Simulation summary

InGa2BN4 (P3m1) | GFN1-xTB (tight binding) | volume per atom 12.0 Å^3/atom
stannite Cu2ZnSnSe4 | HSE06 | calculated smallest valence-to-conduction band gap at the same k-point 0.605 eV [measured: Cu2ZnSnSe4 (tetragonal, I-4): band gap 1.0 eV]